Simulation summary

MgS2 in Pa-3, conduction electrons
functional: r2SCAN + spin-orbit coupling
Seebeck coefficient α for a doping density of 1e+18/cm³ at 300 K: -664 uV/K
Seebeck coefficient α for a doping density of 1e+19/cm³ at 300 K: -466 uV/K
Seebeck coefficient α for a doping density of 1e+20/cm³ at 300 K: -272 uV/K
Seebeck coefficient α for a doping density of 1e+21/cm³ at 300 K: -107 uV/K

HgMgSi2As4 in I-4
functional: HSE06 + spin-orbit coupling
intrinsic S at 900 K: -554 uV/K